DFT results

LAK ΔSCF on r2SCAN geometries run on amorphous Ga-Zn oxide (Ga:Zn = 1:1), Zn atom (with a share of the trapped electrons; neighbours O at 1.97, 2.03 and 2.09 Å; nearest metal Ga at 2.43 Å; 1.87 Å from the defect) at an O vacancy with one H 2.8 Å away (charge -1; as H on metal; the missing O was bonded to 2 Ga and 1 Zn; the metals nearest to the vacant site are Ga at 1.5 Å, Zn at 1.9 Å, Ga at 2.1 Å, Zn at 3.3 Å and Ga at 3.4 Å) (remark: not checked against measurements; a learned potential made the glass; metals trap two of the electrons; without the cell's charged background, about 0.2 eV higher per unit of positive charge) finished: core-level Zn 2p binding-energy shift (relative to its element's mean in the defect-free film) = -0.16 eV